Crystal	Space group	Method	Result
Sc₃Cu₂Ga₂	Immm	DFT (r2SCAN)	number of electrons in occupied 3d states per Sc atom 1.8; scandium 3d band centre (filled states only, Fermi level at zero) -1.70 eV; number of electrons in occupied 3d states per Cu atom 9.7; copper 3d band centre (filled states only, Fermi level at zero) -3.32 eV; number of electrons in occupied 4s states per Ga atom 1.3; gallium 4s band centre (filled states only, Fermi level at zero) -6.54 eV
6H-perovskite Ba₃NiRu₂O₉	-	r2SCAN+U	number of electrons in occupied 2p states per O atom 5.1; mean energy of the filled oxygen 2p states measured from the valence band edge -2.94 eV
La₂ZrS₅	Pnma	DFT (r2SCAN)	magnitude of the Zr quadrupole coupling constant 24.1 MHz; highest Zr NQR frequency 6.65 MHz
LiBaIn	I4/mmm	DFT (r2SCAN)	magnitude of the Ba quadrupole coupling constant 22.8 MHz; highest Ba NQR frequency 11.4 MHz; Vzz(In) -3.33 ×10²¹ V/m²; In quadrupolar asymmetry parameter ηQ 0.00; magnitude of the In quadrupole coupling constant 62.2 MHz; highest In NQR frequency 10.4 MHz
Na₄CeAc₃S₈	R-3m	r2SCAN+rVV10	opposite-spin valence band edge below the VBM 1.87 eV; energy separation between the spin-up and spin-down conduction band minima 0.09 eV
Y₂BiFeO₇	Imma	r2SCAN+U	mean Bader atomic volume of yttrium 12.5 Å3; mean Bader atomic volume of bismuth 12.6 Å3; mean Bader atomic volume of iron 7.9 Å3; mean Bader atomic volume of oxygen 13.6 Å3
o-Fe₃B	-	DFT (r2SCAN)	magnetic moment per atom 1.79 Bohr magnetons per atom
LaRuAs₂	I4/mmm	DFT (r2SCAN)	arsenic 4s band centre (filled states only, Fermi level at zero) -11.18 eV; number of electrons in occupied 4p states per As atom 3.4; arsenic 4p band centre (filled states only, Fermi level at zero) -3.44 eV